Simulation summary

Compound; Symmetry; Method; Result
Ir2MoGa; P4/mmm; r²SCAN; resistivity–mean free path product along the worst axis 12.0 ×10⁻¹⁶ Ω m²
CoNi12Sb3; P4/mmm, No. 123; r²SCAN; "resistivity–mean free path product along the worst axis 24.7 ×10⁻¹⁶ Ω m²; transport spin polarization Pt 41 %"
Y3IrPtIn3; P-6; r²SCAN; resistivity–mean free path product along the worst axis 19.6 ×10⁻¹⁶ Ω m²
Ag5Au2Zn5; C2/m, No. 12; r²SCAN; resistivity–mean free path product along the worst axis 13.3 ×10⁻¹⁶ Ω m²